At the HSE06 ΔSCF on r2SCAN+rVV10 geometries level, a W atom (bonded to 6 F, and to O of the surface) of intact adsorbed WF6 on AlN(10-10) with coadsorbed OH and H, one on each first-layer Al and N atom, respectively (coverage 1.08 per nm²) (remark: not checked against measurements; the surface is metastable, as it has a lower form; partly dissociated, with a bond stretched by over 18%; at best metastable, as a reacted form is lower; a bond of the surface opens; less sure, as electrons probably drifted into a level that the hole pulls down; less sure for a transition metal in a compound) shows a W 4f7/2 binding energy shift relative to W bonded to 6 F in gas-phase WF$_6$ of -3.60 eV.